DFT results

Zr$_{6}$N$_{5}$ in C2/m by r2SCAN => relative spread of the superconducting gap Δ$_{k}$ across the Fermi surface in r2SCAN 43 %, clean-limit coherence length 91 nm, r2SCAN London penetration depth λ$_{L}$ in the clean limit 65 nm, electron–phonon coupling constant times mean square phonon energy in r2SCAN 909 meV², ω$_{log}$ (r2SCAN) 30.7 meV
YZr5N6 in C2/m by r2SCAN => relative spread of the superconducting gap Δ$_{k}$ across the Fermi surface in r2SCAN 43 %, ξ$_{0}$ (clean limit, r2SCAN) 72 nm, clean-limit London penetration depth 39 nm, electron–phonon coupling constant times mean square phonon energy in r2SCAN 1090 meV², ω$_{log}$ (r2SCAN) 30.4 meV